Relaxed structures from a DFT study of P on N's site next to interstitial F in GaN (P63mc)

They can include metastable forms, forms that only their symmetry keeps from distorting, and reference structures, such as a clean host or a free molecule. Many lattices were held, and may come from another functional. Learned potentials proposed many of the starting structures, and made any amorphous part.

A supercell with the defect (1 F, 36 Ga, 35 N and 1 P atoms, charge +1), relaxed in r2SCAN:
73
Lattice="-7.9599 2.7574 5.1846 7.9599 -2.7574 5.1846 4.7759 8.2721 5.1846" pbc="T T T"
N -0.007 1.843 1.932
Ga 1.54 0.888 2.512
Ga -1.567 0.868 2.577
N 4.847 0.845 4.378
Ga 3.21 1.85 4.441
N 3.168 3.77 4.384
N 6.377 -1.848 4.547
N -1.578 0.899 4.524
N 1.57 0.913 4.5
N 0.033 3.674 4.55
N -3.097 3.626 4.736
Ga 4.78 -0.92 5.168
Ga -3.177 1.754 5.21
Ga -0.013 1.844 5.17
Ga 6.352 1.804 5.176
Ga -1.516 4.623 5.222
Ga 1.616 4.606 5.173
Ga 4.75 4.596 5.182
Ga 3.184 7.348 5.183
F 4.004 2.295 6.154
N 4.808 -0.971 7.131
N -3.223 1.766 7.126
N -0.121 1.846 7.117
N -1.535 4.621 7.143
N 7.929 4.593 7.139
N 1.575 4.664 7.136
N 3.19 7.332 7.127
N -0.027 7.38 7.134
N 6.373 7.352 7.107
N 6.414 1.797 7.152
N -4.769 4.594 7.192
N 4.777 4.643 7.15
P 3.193 1.847 7.544
Ga -3.088 3.61 7.632
Ga -4.779 6.531 7.637
Ga 1.292 0.762 7.769
Ga -1.66 0.884 7.79
Ga 8.008 0.917 7.787
Ga 0.025 3.68 7.783
Ga 6.349 3.656 7.771
Ga 9.521 3.699 7.792
Ga -1.58 6.435 7.813
Ga 7.929 6.417 7.789
Ga 1.557 6.499 7.769
Ga 4.796 6.466 7.769
Ga -0.011 9.205 7.768
Ga 5.051 0.727 8.002
Ga 3.162 4.015 7.997
N 1.608 0.931 9.717
N 0.011 3.679 9.724
N 6.375 3.675 9.719
N 9.545 3.693 9.737
N 7.956 6.439 9.736
N 1.575 6.464 9.719
N 4.785 6.452 9.716
N -3.182 9.196 9.73
N -0.005 9.186 9.711
N -1.614 6.416 9.763
N 3.187 3.773 9.913
Ga -1.583 10.096 10.349
Ga -0.006 1.854 10.355
Ga 3.223 1.859 10.388
Ga 4.841 4.638 10.397
Ga 7.957 4.603 10.371
Ga 1.538 4.653 10.4
Ga 3.184 7.34 10.368
Ga -0.025 7.353 10.377
Ga 6.372 7.355 10.357
N 1.56 4.641 12.315
N 4.821 4.59 12.318
N 3.169 7.33 12.32
N 6.31 7.277 12.301
Ga 4.736 6.387 12.974

A supercell with the defect (1 F, 36 Ga, 35 N and 1 P atoms, charge +1), relaxed in HSE06:
73
Lattice="-7.9599 2.7574 5.1846 7.9599 -2.7574 5.1846 4.7759 8.2721 5.1846" pbc="T T T"
N -0.008 1.843 1.933
Ga 1.537 0.886 2.508
Ga -1.569 0.868 2.576
N 4.845 0.849 4.378
Ga 3.208 1.849 4.43
N 3.17 3.767 4.384
N 6.377 -1.848 4.545
N -1.578 0.9 4.525
N 1.572 0.913 4.496
N 0.033 3.674 4.549
N -3.096 3.627 4.736
Ga 4.781 -0.919 5.165
Ga -3.176 1.756 5.211
Ga -0.012 1.844 5.167
Ga 6.352 1.807 5.173
Ga -1.515 4.623 5.223
Ga 1.617 4.607 5.17
Ga 4.752 4.594 5.179
Ga 3.186 7.349 5.181
F 3.963 2.273 6.159
N 4.809 -0.968 7.133
N -3.221 1.769 7.127
N -0.119 1.844 7.117
N -1.534 4.62 7.143
N 7.93 4.593 7.139
N 1.577 4.663 7.137
N 3.191 7.333 7.127
N -0.025 7.38 7.135
N 6.373 7.35 7.108
N 6.412 1.798 7.152
N -4.769 4.594 7.196
N 4.776 4.64 7.15
P 3.189 1.845 7.559
Ga -3.085 3.61 7.634
Ga -4.778 6.534 7.638
Ga 1.285 0.758 7.774
Ga -1.66 0.885 7.787
Ga 8.008 0.918 7.785
Ga 0.027 3.68 7.783
Ga 6.349 3.657 7.772
Ga 9.522 3.699 7.79
Ga -1.579 6.435 7.81
Ga 7.931 6.418 7.787
Ga 1.557 6.498 7.767
Ga 4.796 6.464 7.767
Ga -0.01 9.206 7.768
Ga 5.056 0.726 8.004
Ga 3.163 4.02 8
N 1.608 0.931 9.721
N 0.011 3.68 9.726
N 6.376 3.676 9.722
N 9.546 3.693 9.736
N 7.957 6.44 9.736
N 1.576 6.463 9.719
N 4.785 6.451 9.715
N -3.182 9.195 9.73
N -0.004 9.188 9.713
N -1.612 6.418 9.761
N 3.188 3.773 9.913
Ga -1.582 10.096 10.35
Ga -0.007 1.854 10.356
Ga 3.223 1.86 10.392
Ga 4.841 4.638 10.398
Ga 7.959 4.604 10.371
Ga 1.539 4.652 10.4
Ga 3.185 7.341 10.366
Ga -0.023 7.354 10.375
Ga 6.372 7.355 10.355
N 1.561 4.641 12.315
N 4.821 4.591 12.318
N 3.17 7.33 12.32
N 6.31 7.278 12.301
Ga 4.738 6.386 12.972

A supercell with the defect (1 F, 36 Ga, 35 N and 1 P atoms, charge +1), relaxed in PBEsol:
73
Lattice="-7.9599 2.7574 5.1846 7.9599 -2.7574 5.1846 4.7759 8.2721 5.1846" pbc="T T T"
N -0.007 1.842 1.931
Ga 1.543 0.889 2.51
Ga -1.567 0.868 2.575
N 4.845 0.848 4.379
N 3.169 3.767 4.386
N 6.377 -1.847 4.546
N -1.578 0.899 4.522
N 1.568 0.911 4.5
Ga 3.206 1.848 4.457
N 0.034 3.674 4.549
N -3.092 3.625 4.736
Ga 4.779 -0.919 5.167
Ga -3.176 1.754 5.211
Ga -0.015 1.844 5.167
Ga 6.352 1.805 5.175
Ga -1.514 4.623 5.224
Ga 1.617 4.606 5.172
Ga 4.751 4.595 5.182
Ga 3.185 7.348 5.182
F 4.01 2.298 6.169
N 4.808 -0.971 7.129
N -3.225 1.768 7.127
N -0.127 1.847 7.114
N -1.535 4.621 7.145
N 4.778 4.643 7.149
N 7.929 4.593 7.139
N 1.574 4.665 7.135
N 3.19 7.331 7.126
N -0.027 7.381 7.134
N 6.373 7.352 7.105
N 6.416 1.797 7.151
N -4.769 4.594 7.182
P 3.182 1.842 7.572
Ga -3.091 3.613 7.632
Ga -4.778 6.527 7.638
Ga 1.279 0.756 7.762
Ga -1.663 0.885 7.789
Ga 8.009 0.916 7.787
Ga 0.026 3.68 7.783
Ga 6.349 3.656 7.772
Ga 9.521 3.699 7.792
Ga -1.579 6.435 7.814
Ga 7.929 6.417 7.788
Ga 1.557 6.5 7.769
Ga 4.796 6.466 7.768
Ga -0.01 9.206 7.768
Ga 5.055 0.725 8.001
Ga 3.161 4.021 7.996
N 1.609 0.931 9.711
N 0.011 3.68 9.724
N 6.376 3.675 9.72
N 9.546 3.693 9.736
N 7.956 6.439 9.736
N 1.575 6.464 9.718
N 4.785 6.452 9.715
N -3.182 9.196 9.729
N -0.004 9.187 9.711
N -1.612 6.417 9.763
N 3.188 3.777 9.913
Ga -1.582 10.097 10.348
Ga -0.006 1.855 10.354
Ga 3.226 1.861 10.38
Ga 4.841 4.639 10.398
Ga 7.957 4.602 10.372
Ga 1.539 4.653 10.401
Ga 3.185 7.34 10.367
Ga -0.024 7.354 10.376
Ga 6.371 7.353 10.356
N 1.561 4.641 12.316
N 4.821 4.587 12.319
N 3.169 7.33 12.319
N 6.308 7.271 12.298
Ga 4.735 6.384 12.974

A supercell with the defect (1 F, 36 Ga, 35 N and 1 P atoms, charge +1), relaxed in RPBE:
73
Lattice="-7.9599 2.7574 5.1846 7.9599 -2.7574 5.1846 4.7759 8.2721 5.1846" pbc="T T T"
N -0.007 1.843 1.929
Ga 1.54 0.889 2.512
Ga -1.568 0.868 2.573
N 4.847 0.846 4.376
N 3.17 3.77 4.384
N 6.379 -1.847 4.548
N -1.578 0.898 4.52
N 1.567 0.912 4.506
Ga 3.207 1.848 4.45
N 0.036 3.675 4.55
N -3.091 3.626 4.744
Ga 4.779 -0.917 5.167
Ga -3.176 1.75 5.21
Ga -0.016 1.846 5.166
Ga 6.352 1.802 5.176
Ga -1.51 4.626 5.224
Ga 1.62 4.604 5.173
Ga 4.751 4.596 5.183
Ga 3.185 7.349 5.182
F 4.015 2.301 6.179
N 4.805 -0.969 7.127
N -3.228 1.765 7.127
N -0.133 1.85 7.112
N -1.531 4.623 7.146
N 7.927 4.592 7.139
N 1.576 4.662 7.133
N 3.189 7.33 7.125
N -0.028 7.381 7.134
N 6.373 7.353 7.103
N 6.415 1.795 7.152
N -4.77 4.593 7.184
N 4.778 4.643 7.151
P 3.171 1.836 7.578
Ga -3.088 3.612 7.625
Ga -4.779 6.527 7.631
Ga 1.27 0.752 7.754
Ga -1.667 0.883 7.792
Ga 8.01 0.915 7.788
Ga 0.029 3.679 7.783
Ga 6.347 3.653 7.769
Ga 9.519 3.7 7.794
Ga -1.577 6.435 7.819
Ga 7.925 6.416 7.79
Ga 1.556 6.5 7.767
Ga 4.796 6.467 7.768
Ga -0.01 9.209 7.766
Ga 5.052 0.725 8.006
Ga 3.161 4.019 8.001
N 1.613 0.934 9.705
N 0.013 3.68 9.724
N 6.377 3.675 9.717
N 9.546 3.693 9.738
N 7.957 6.439 9.736
N 1.575 6.466 9.717
N 4.785 6.454 9.714
N -3.18 9.198 9.731
N -0.004 9.187 9.709
N -1.612 6.416 9.767
N 3.189 3.778 9.921
Ga -1.58 10.1 10.345
Ga -0.003 1.855 10.352
Ga 3.228 1.862 10.377
Ga 4.846 4.641 10.398
Ga 7.958 4.602 10.372
Ga 1.536 4.656 10.4
Ga 3.185 7.34 10.367
Ga -0.025 7.355 10.377
Ga 6.373 7.354 10.355
N 1.559 4.643 12.316
N 4.825 4.586 12.319
N 3.169 7.329 12.319
N 6.307 7.267 12.296
Ga 4.733 6.381 12.976
